First-principles data

crystal	space group	case	functional	ratio of the best direction's lattice thermal conductivity to the worst's at 300 K by the Boltzmann equation in r2SCAN+U, with one element's mass changed	mean width of the phonons, as a share of their frequency, at 300 K by the Boltzmann equation in r2SCAN+U, with one element's mass changed [%]	share of the lattice thermal conductivity that is tunnelling between modes at 300 K by the Boltzmann equation in r2SCAN+U, with one element's mass changed [%]	share of the heat-carrying phonons' scattering that is by four-phonon collisions at 300 K by the Boltzmann equation in r2SCAN+U, with one element's mass changed [%]	free path beyond which half of the heat is carried at 300 K by the Boltzmann equation in r2SCAN+U, with one element's mass changed [nm]
VMg2Cl6	C2/m, monoclinic	temperature: 300, mass of: V, mass: 24.3	Boltzmann equation in r2SCAN+U+rVV10, with V's mass set to 24.3	9.08	1.60	3.00	8.0	21.0